| Formula | Symmetry | Case | Method | Remark | Result |
|---|---|---|---|---|---|
| silver tetrachlorogallate (AgGaCl4) | I-4 | - | vdW-DF | doubtful: it relaxed to a cell whose proportions differ from the given one's by over 8% | hole effective mass mh* harmonically averaged over directions 2.540 m_e |
| AgGaPPd4 | P4/mmm | - | PBEsol | - | volume per atom 15 Å^3/atom |
| GePtTi | P6_3mc | - | PET-OMAD-S (machine-learned potential) | - | E_f -0.8 eV per atom |
| ordered Hg0.2Zn0.8S0.2Te0.8 | R3m | [1-100] axis strained uniaxially by +1% | PBEsol | without LO-TO splitting | highest-frequency Γ mode without LO–TO splitting 301 cm-1 |
| AuCaRbS2 | Cmme | - | MACE-MPA-0 (machine-learned potential) | - | E_f -1.2 eV per atom |
| Cd2MnS3 | P6_3mc | - | r²SCAN | not the ground state; without LO-TO splitting | highest-frequency Γ mode without LO–TO splitting 324 cm-1 |
| NiAs-type titanium monoselenide | - | +1% equibiaxial strain in (11-20) | HISS | without LO-TO splitting | highest-frequency Γ mode without LO–TO splitting 288 cm-1 |
| CInTa2 | R3m | lattice fixed to that of Hf2InC | PBEsol | without LO-TO splitting | highest-frequency Γ mode without LO–TO splitting 587 cm-1 |
| Sc4As3S | Cmmm | - | PET-MAD-S 1.6 (machine-learned potential) | without LO-TO splitting | highest-frequency Γ mode without LO–TO splitting 262 cm-1 |
| AgInAt4 | I-4 | -1.6% biaxial strain in the (001) plane | r2SCAN0+SOC | - | calculated smallest direct gap 2.014 eV |
| O9Se4 | R-3 | -1% equibiaxial strain in (0001) | r2SCAN+D3(BJ) | - | lattice parameter along the a axis 8.895 Å; c-axis length 14.07 Å; mass density 4.752 g/cc; mean nearest-neighbour distance 1.730 Å; shortest Se–X distance (X in the first shell) 1.669 Å; longest Se bond length in the first coordination shell 1.852 Å |
| O6SeTe | R-3 | - | rev-vdW-DF2 | - | volume per atom 11 Å^3/atom |